Computed values

[a learned potential, at 300 K with vibrations, on a structure that the potential relaxed and DFT didn't] SmBi3Cr4O12 (Pm, no. 6): volume at 300 K with vibrations by a learned potential = 11.54 Å³ per atom
[HSEsol] CaCu2O3 (Cmmm, no. 65): volume = 11.6 Å³ per atom